Calculated properties

| formula | case | theory | remark | net atomic charge of Ru in the product from Hirshfeld population analysis [e] |
|---|---|---|---|---|
| gas-phase oxidative addition of CH4 to RuCl2(CO)2 to form RuH(CH3)Cl2(CO)2 | - | ωB97X-D3(BJ) | a species has a lower, rearranged form | 0.40 |
| gas-phase oxidative addition Ru(cymene) + HBr → RuH(cymene)Br | cymene: p-cymene | ωB97X-D3(BJ) | - | 0.29 |